InGaZnO$_{4}$ (amorphous, quench rate = 3 K/ps), Zn atom (bonded to 4 O; 3.53 Å from the defect) at an O vacancy (charge 0; the missing O was bonded to 2 Ga and 2 Zn; nearest metals Ga at 1.5 Å, Zn at 1.8 Å, Zn at 1.9 Å, Ga at 2.4 Å and Zn at 3.5 Å); r²SCAN (remark: such values missed their lab check; a learned potential made the glass); quadrupole coupling C_Q of ⁶⁷Zn -31.1 MHz; field-gradient asymmetry η 0.84